Simulation summary

Crystal & Space group & System & Method & d(Be–Te) of the most stretched bond at shear strain γ = 31.5% [Å] \\
\hline
BeTe & F-43m & in shear on (111) along [-1-12], other stresses relaxed & r2SCAN meta-GGA & 2.801 \\